First-principles data

formula; space group; system; functional; remark; result
gas-phase protolysis TiH(CH3)Cp2 + H2 → TiH2Cp2 + CH4; -; -; ωB97M-V//ωB97X-D3(BJ); -; "κ_Eck at 100 °C for the highest-lying TS 1.7; κ_Eck at 200 °C for the highest-lying TS 1.4; κ_Eck at 300 °C for the highest-lying TS 1.2; κ_Eck at 400 °C for the highest-lying TS 1.2"
monoclinic HfO2; P21/c; N on O's site next to N on O's site, on the O site with 3 Hf neighbours at a mean 2.08 Å and the O site with 3 Hf neighbours at a mean 2.08 Å, net spin 1 μB at charge +3 and 2 μB at charge +2, in a metastable form at charge +2; HSE06; it has rearranged away from the named sites; "mass-weighted lattice relaxation ΔQ between the +3 and +2 charge states 2.95 amu^½ Å; peak atomic displacement for the +3/+2 charge-state pair 0.34 angstrom"
zinc-blende ZnS; F-43m; Cu on Zn's site, charge -1, atom: Zn with 4 S at 2.30 to 2.35 Å, 3.8 Å from the defect; PBEsol ΔSCF on r2SCAN geometries; such values missed their lab check, which had only other elements; Zn 2p core-level binding energy shift from the defect-free crystal -0.45 eV
rutile GeO2; P4_2/mnm; P on the O site, each chemical potential set to the energy per atom of the pure element; r2SCAN with HSE06 band edges; "an unsure finite-size correction; not checked against measurements"; "formation energy for EF in the middle of the band gap 5.69 eV; favored charge state for the Fermi level at the gap center 5 e"
MoS2; -; Mo recoil, 2H polytype (6 S neighbours), 150-atom box at 0 K on the r2SCAN+rVV10 lattice, knock-on aimed ~3° off one bond and away from its partner, 42° from head-on at a bonded neighbour, 47° from the c axis, clearing the S atom 3.8 Å ahead by 1.3 Å, single 27.1 eV knock-on run; RPBE on r2SCAN geometries; not checked against measurements; excess potential energy ΔE_pot over the pristine lattice at the trajectory's highest-energy snapshot 19.45 eV
entrance-channel complex of the gas-phase SnCl2 + CH3SH → Sn(CH3S)Cl + HCl protolysis; -; 2S+1 = 1; PBE0-D3(BJ)//ωB97X-D3(BJ); not checked against measurements; H − H(separated reactants) at 298 K -69.7 kJ mol⁻¹
Mg-Zr co-doped h-BN-like AlN (8.33% Mg, 8.33% Zr of cation sites), constrained to be planar; -; in-plane lattice fixed to that of wurtzite (0001) at -2% biaxial strain, one Al40Mg4Zr4N48 special quasirandom structure; HSE06 on r2SCAN+rVV10 geometries; not checked against measurements; energy relative to the wurtzite film 465.2 meV per formula unit
4H-SiC(0001), with one H on each top Si atom, after replacing 9.2 H per nm² by I; -; reaction H(surface) + HI(g) → I(surface) + H2(g), 0.98 nm² cell; r2SCAN+rVV10; "this method missed its lab check on metals; a rebuilt layer, which a real surface needn't reach; on the hexagonally stacked one of this polytype's two terraces"; "mean reaction energy between zero coverage and this coverage 0.20 eV; avg. reaction energy, initial coverage 6.1 nm⁻², final coverage as stated 1.47 eV"